Task: estimate the r2SCAN meta-GGA result for B at the Ga position adjacent to a vacancy on the N sublattice (BGa–VN) in GaN (gallium nitride) (charge +3, Cs symmetry, local vibrational mode: the highest of 9).
Answer: fractional contribution of the defect's boron atom to the kinetic energy of the mode 0.67, fractional contribution to the mode's kinetic energy from the larger contributor of 2 nitrogen atoms 1.52 Å from the defect's boron 0.14, KE(N)/KE(mode) for N at 1.52 Å from defect B (lower ratio of 2 such atoms) 0.12 and angle between the c axis and the displacement of the defect B atom 88 °

Q: What does r2SCAN meta-GGA give for B at the Si position adjacent to P at the Si position (BSi–PSi) in beta-silicon carbide (3C polytype, charge 0, Cs symmetry, local vibrational mode: the 3rd highest of 4, in a phonon gap)?
A: The fraction of the mode's kinetic energy on a C atom 1.75 Å from the defect's B atom (larger fraction of 2 such atoms) is 0.31, the fraction of the mode's kinetic energy on a C atom 1.75 Å from the defect's B atom (smaller fraction of 2 such atoms) is 0.27 and the fractional contribution of the defect's boron atom to the kinetic energy of the mode is 0.17.

Task: estimate the r2SCAN meta-GGA result for Si at the In position adjacent to a vacancy on the P sublattice (SiIn–VP) in InP (indium phosphide) (charge +1, Cs symmetry, local vibrational mode: the 4th highest of 5, in a phonon gap).
Answer: fractional contribution of a nearby indium atom to the kinetic energy of the mode (3rd highest of 3 such contributions) 0.02 and angle of the mode eigenvector to a ⟨111⟩ axis at the defect's silicon atom 22 °

Task: estimate the r2SCAN meta-GGA result for Si on Y's site next to interstitial H in cubic Y2O3 in Ia-3 (charge +2, C1 symmetry, local vibrational mode: the 7th highest of 7).
Answer: KE(O)/KE(mode) for O at 1.69 Å from defect Si (maximum over 3 such atoms) 0.34, fractional contribution to the mode's kinetic energy from the 2nd largest contributor of 3 oxygen atoms 1.69 Å from the defect's silicon 0.33, modal KE fraction (O neighbour, 1.68 Å from defect Si) 0.14, fractional contribution of the defect's silicon atom to the kinetic energy of the mode 0.11 and fraction of the mode's kinetic energy on an O atom 1.69 Å from the defect's Si (3rd largest fraction among 3 such atoms) 0.06